Simulation summary

Formula & Space group & Case & Functional & Remark & Result \\
\hline
substitutional Cl on the O site in amorphous In-Zn-O (In:Zn = 1:1) & - & at an O site with original In–O bond lengths of 2.08, 2.12 and 2.15 Å, E$_{F}$ at the CBM, referenced to ½Cl$_{2}$ and ½O$_{2}$ & DD-PBE0 & a learned potential made the glass; not checked against measurements; one site in one model; may include the glass's own relaxation & formation energy in charge state -1 2.13 eV \\
gaseous IrFCl3 & - & name: trichlorofluoroiridium & binary-encounter-Bethe (BEB) theory on Hartree-Fock orbitals with an ωB97M-V threshold & not checked against measurements; its ionization threshold is unsure; Hartree-Fock's electronic state may differ from DFT's & electron-impact TICS at 100 eV 13.2 Å²; electron-impact TICS at 200 eV 10.8 Å²; electron-impact TICS at 500 eV 6.54 Å²; electron-impact TICS at 1000 eV 4.01 Å² \\
bixbyite In$_{2}$O$_{3}$ & - & C replacing O adjacent to Ge replacing In, net charge +3, at the In lattice position having 6 O atoms 2.13 to 2.23 Å away & r2SCAN & - & q$_{Bader}$(O) for one atom 2.1 Å from the defect center -1.29 e; 2-atom average of the O net atomic charge (Bader) at 2.3 Å from the defect center -1.27 e; q$_{Bader}$(O) for one atom 2.4 Å from the defect center -1.27 e; q$_{Bader}$(O) for one atom 2.6 Å from the defect center -1.26 e; q$_{Bader}$(In) for one atom 3.1 Å from the defect center 1.88 e; 2-atom average of the In net atomic charge (Bader) at 3.3 Å from the defect center 1.85 e \\
wurtzite Al0.83Sc0.17N with La on 8.33% of the cation sites & - & stress-free, one quasi-random Al36Sc8La4N48 cell & HSE06 & this method missed its lab check & computed band-gap energy (counting any defect levels) 3.79 eV \\
silicon at the Σ5 (001) twist grain boundary in face-centered cubic copper & - & replacing Cu at the most open boundary site, coverage of one solute atom per 0.64 nm² & r2SCAN & this method missed its lab check & energy of the segregated solute minus that of the solute on a substitutional site in bulk Cu 0.13 eV \\
W in place of one Al atom 2.2 Å below the Al/Ir-terminated IrAl(110) surface & - & - & rev-vdW-DF2 & this method missed its lab check on pure metals & W-for-Al substitution energy vs. solid tungsten and aluminum 2.31 eV; segregation energy relative to the equivalent site 4.4 Å below the surface (negative if this site is favored) -0.96 eV \\
rearranged form of amorphous SiO2 with free OH, after adsorbing 5.5 HCl per nm² & - & reaction HCl(g) → HCl(surface, split or whole), 1.45 nm² cell & r2SCAN+rVV10 & not checked against measurements; a rebuilt layer, which a real surface needn't reach; its edge-sharing tetrahedra may be unusually reactive; one patch of a glass that a learned potential made & mean reaction energy between zero coverage and this coverage -0.78 eV; mean energy change of the reaction on going from 4.1 nm⁻² to this coverage -0.49 eV \\
diffusion of the pair of substitutional S and a vacancy on Al sites along the Σ5 (210)[001] symmetric tilt grain boundary in L12 Al3Sc & - & - & RPBE & not checked against measurements & barrier height for diffusive migration along [001] 1.21 eV; barrier height for diffusive migration along [1$\bar{2}$0] 1.32 eV; lowest activation energy for migration along the boundary minus that in the bulk -0.02 eV; migration barrier in the easiest direction minus the bulk's, plus the segregation energy -2.08 eV \\
SbBr$_{2}$⁺ formation from gas-phase SbBr$_{3}$ (e⁻ + SbBr$_{3}$ → SbBr$_{2}$⁺ + Br + 2e⁻) & - & - & CCSD(T)//ωB97X-D3(BJ) & not checked against measurements & thermodynamic energy threshold E$_{thr}$ at 0 K 10.78 eV \\
gas-phase dissociative electron attachment e⁻ + CHCl=CHCl → CHClCH⁻ (as loosely held pieces) + Cl & - & parent molecule: (Z)-1,2-dichloroethylene & r2SCAN-D4//ωB97X-D3(BJ) & not checked against measurements & thermodynamic energy threshold E$_{thr}$ at 0 K 1.04 eV \\
pristine Ru(0001) & - & C atom (in C3H7Cl2Si; bonded to 2 H and 2 C) of reacted Si(nPr)Cl3 (split into C3H7Cl2Si (on Ru) and Cl (on Ru)), adsorbate coverage of 0.99 per nm² & r2SCAN on r2SCAN+rVV10 geometries & other products may be lower & ground-state q$_{Bader}$(C) 0.08 e; QTAIM charge of C in the presence of the core hole, including the hole's charge -1.06 e; Bader electrons gained by the adsorbate upon core-hole creation (overestimates the charge transfer) 0.54 \\
Si$_{28}$B$_{6}$P$_{4}$O$_{75}$ glass (a borophosphosilicate with Si, B and P in the atomic proportions 14:3:2) & - & reaction B-O + HF → B-F + H-O of one molecule with one B-O bond, B–O scission at a site chosen as representative, 1.36 Å bond, target B bound to 3 O, leaving-group O shared by 1 B and 1 Si with a bridging angle of 124° & PBE0-D3(BJ) on r2SCAN+rVV10 geometries & the glass is a bond-switching model; the attacked bond doesn't fully break & computed gamma-point energy gap of the simulation cell at the TS geometry 7.68 eV; computed HOMO–LUMO gap of the product cell at Γ 7.71 eV \\
amorphous 1:2:1 indium-gallium-zinc oxide & - & O atom (bonded to 1 In and 2 Ga; 3.63 Å from the defect) at an O vacancy (charge +2; the missing O was bonded to 1 In, 1 Ga and 1 Zn; nearest metals Zn at 2.1 Å, Ga at 2.7 Å, In at 2.9 Å, Zn at 3.4 Å and Ga at 3.5 Å) & HSE06 on r2SCAN geometries & such values missed their lab check; a learned potential made the glass; includes a lasting rearrangement of the glass & nuclear quadrupole coupling constant C_Q of ¹⁷O 5.95 MHz \\
gas-phase DEA reaction SnOI$_{2}$ + e⁻ → SnOI⁻ + I & - & - & ωB97M-V//ωB97X-D3(BJ) & not checked against measurements & thermodynamic energy threshold E$_{thr}$ at 0 K -1.66 eV \\
dissociation of adsorbed CHCCHCC to adsorbed CCCHCC and H on Sc/Si-terminated ScSi(010) (unit cell with c < a < b) & - & - & RPBE//rev-vdW-DF2 & - & activation energy from the adsorbed reactant 0.96 eV \\
alpha-Al2O3 & R-3c & Mg on Al's site next to interstitial H, charge +1, spin 1/2, about C1 symmetry, nucleus: Al with 6 O at 1.83 to 1.99 Å, 1.88 Å from the atom with the most spin & HSE06 & this charge is never the stable one & ²⁷Al nuclear quadrupole coupling constant (NQCC) -2.64 MHz; η$_{Q}$ 0.06; ∫(ρ↑ − ρ↓) dV over the atom's Voronoi cell -0.008 electrons; s contribution to the site's PAW-sphere spin magnetisation -0.003 electrons; l = 1 component of the spin population in the atom's PAW sphere -0.005 electrons; d contribution to the site's PAW-sphere spin magnetisation -0.001 electrons \\